InGaAl2O6 in R3, neutral aluminum vacancy (site 1 of 2), 40-atom simulation cell / PBEsol / avg. 1NN radial relaxation around the defect (+ outward, − inward) 0.241 Å / maximum host-atom displacement 0.384 Å